First-principles data

Formula	Symmetry	System	Method	Remark	Result
InSbTe3	Pnma, no. 62	freestanding sheet, 3L	r²SCAN+D3(BJ)	-	cleavage energy 0.3 J/m²
Hf3Se	Cmcm, no. 63	Sn_Hf center (15-fold site), 1 out of 18	DFT-r2SCAN	doubtful	lattice constant c 8.813 Å